Computed values

At the r²SCAN+rVV10 level, the reaction Ru(dmbd)(CO)3 → C9H9O3Ru* + H* (by C-H scission; Ru(dmbd)(CO)3 = tricarbonyl(2,3-dimethylbutadiene)ruthenium) on clean TiC (100) facet (surface cell area 1.21 nm²) shows a Bader charge of the reacting C atom at the transition state of -0.23 e and a Bader charge of the reacting H atom at the transition state of 0.16 e.

At the r²SCAN+rVV10 level, the reaction Ru(tmm)(CO)3 → Ru(tmm)(CO)2* + CO* (Ru(tmm)(CO)3 = tricarbonyl(trimethylenemethane)ruthenium) at a full inhibitor layer of butyltrihydroxysilane (bound by Si(nBu)(OH)3 → SiC4H11O3* + ½ H2; 5.1 per nm²), less one molecule per cell, on clean (0001) facet of Ru (surface cell area 1.57 nm²) (remark: the reference layer relaxed to a lower form) shows a Bader charge of the reacting C atom at the transition state of 0.73 e.

According to r²SCAN+rVV10, the reaction Al(iBu)3 → C12H26Al* + H* (by C-H scission; Al(iBu)3 = triisobutylaluminium) at a full inhibitor layer of butanethiol (bound by BuSH → C4H9S* + ½ H2; 5.9 per nm²), less one molecule per cell, on clean (110) facet of Mo (surface cell area 1.54 nm²) (remark: an unconfirmed saddle) has a Bader charge of the reacting C atom at the transition state of -0.24 e and a Bader charge of the reacting H atom at the transition state of -0.22 e.

According to r²SCAN+rVV10, the reaction Hf(MeCp)2Me(OMe) → C14H19HfO* + H* (by C-H scission; Hf(MeCp)2Me(OMe) = methoxo(methyl)bis(methylcyclopentadienyl)hafnium) on clean (111) facet of Pt (surface cell area 1.07 nm²) (remark: its electronic state is in doubt) has a Bader charge of the reacting C atom at the transition state of -0.25 e and a Bader charge of the reacting H atom at the transition state of 0.09 e.

According to r²SCAN+rVV10, the reaction Ta(NtBu)(NMe2)3 → C10H26N4Ta* + H* (by C-H scission; Ta(NtBu)(NMe2)3 = (tert-butylimido)tris(dimethylamido)tantalum) at a full inhibitor layer of butanethiol (bound by BuSH → C4H9S* + ½ H2; 6.1 per nm²), less one molecule per cell, on clean (111) facet of Cu (surface cell area 1.48 nm²) (remark: a surface atom is drawn up, over an unknown barrier; an unconfirmed saddle; its electronic state is in doubt) has a Bader charge of the reacting C atom at the transition state of 0.53 e and a Bader charge of the reacting H atom at the transition state of -0.34 e.

At the r²SCAN+rVV10 level, the reaction Ru(chd)(CO)3 → C9H7O3Ru* + H* (by C-H scission, on the surface's metal atoms; Ru(chd)(CO)3 = tricarbonyl(1,3-cyclohexadiene)ruthenium) on bare cubic TaN(100), distorted (1.54 nm² cell) (remark: a structure isn't fully relaxed; other bonds change too; the ideal slab's distortion is peculiar to this cell) shows a Bader charge of the reacting C atom at the transition state of -0.01 e and a Bader charge of the reacting H atom at the transition state of -0.28 e.

At the r²SCAN+rVV10 level, the reaction LaCp3 → C15H14La* + H* (by C-H scission, on the surface's metal atoms; LaCp3 = tris(cyclopentadienyl)lanthanum) on bare TiN(100) (1.16 nm² cell) shows a Bader charge of the reacting C atom at the transition state of -0.40 e and a Bader charge of the reacting H atom at the transition state of -0.30 e.

According to r²SCAN+rVV10, the reaction RuCp2 → C10H9Ru* + H* (by C-H scission; RuCp2 = bis(cyclopentadienyl)ruthenium) on clean (111) facet of Ir (surface cell area 1.02 nm²) has a Bader charge of the reacting C atom at the transition state of -0.21 e and a Bader charge of the reacting H atom at the transition state of 0.02 e.

According to r²SCAN+rVV10, the reaction Ru(tmm)(CO)3 → C7H5O3Ru* + H* (by C-H scission; Ru(tmm)(CO)3 = tricarbonyl(trimethylenemethane)ruthenium) on bare W-terminated WC(0001) (surface cell area 0.88 nm²) has a Bader charge of the reacting C atom at the transition state of -0.60 e and a Bader charge of the reacting H atom at the transition state of -0.17 e.

At the r²SCAN+rVV10 level, the reaction Hf(MeCp)2Me2 → C14H19Hf* + H* (by C-H scission; Hf(MeCp)2Me2 = dimethylbis(methylcyclopentadienyl)hafnium) at a full inhibitor layer of acetylacetone (enol) (bound by Hacac → C5H7O2* + ½ H2; 2.7 per nm²), less one molecule per cell, on clean (110) facet of W (surface cell area 1.48 nm²) shows a Bader charge of the reacting C atom at the transition state of -0.49 e and a Bader charge of the reacting H atom at the transition state of -0.07 e.